Computed values

Task: estimate the PBE+D4 result for an ultrathin sheet of AlBr3 (aluminum bromide) (C2/m, monoclinic) (layer number N = 1).
Answer: electron affinity 3.0 eV

Task: estimate the PBEsol result for the (010) surface plane of PtNiSi2 (platinum nickel silicide) (Pmc2_1, orthorhombic) (t_film = 17.6 Å) (remark: doubtful: it includes the strain energy of another functional's geometry).
Answer: surface energy 2.3 J/m²

Q: What does PBEsol give for a K2NiF4-type MnK2F4(001) slab (t_film = 6.6 Å)?
A: The mean distance to the nearest neighbour is 2.288 Å, the distance between the film's outermost nuclei is 4.148 Å and the shortest distance between two atoms is 2.074 Å.

Q: What does GLLB-SC give for Si3H (P-3m1, trigonal)?
A: The hole mass (harmonic mean over directions) is 0.332 m_e.

Task: estimate the LDA result for HfZrTi2O8 (hafnium zirconium titanium oxide) (P1, triclinic) (remark: doubtful: it includes the strain energy of another functional's geometry).
Answer: formation energy -3.7 eV per atom

Q: What does r2SCAN+D3(BJ) give for an ultrathin sheet of W2SSe3 (Pmc2_1, orthorhombic) (layer number N = 1)?
A: The cleavage energy is 0.5 J/m².

Q: What does PET-OMat-S (machine-learned potential) give for Ga2Al2P3N (Fmm2)?
A: The volume is 18 Å³ per atom.

Task: estimate the PBE+D3(BJ) result for an ultrathin sheet of Ga2TeSe (P3m1, trigonal) (2L).
Answer: hole mass (harmonic mean over directions) 1.322 m_e

Q: What does HSEsol give for an ultrathin sheet of SnSb2Te4 (R-3m, rhombohedral) (2L)?
A: The electron affinity is 4.5 eV.

Task: estimate the PBEsol result for Zn substituting for Ga in Li2AuGa (F-43m) (1 in 8).
Answer: density of states within about 0.4 eV of the Fermi level 0.297 states/eV per atom

Task: estimate the PBEsol result for the (100) surface of Ga3PBi2 (Imm2) (4.2 Å film).
Answer: surface energy 0.4 J/m²

Q: What does PBE give for the (100) surface plane of Ba4BiSb (barium bismuth antimonide) (I4mm, tetragonal) (t_film = 5.3 Å)?
A: The surface energy is 0.3 J/m².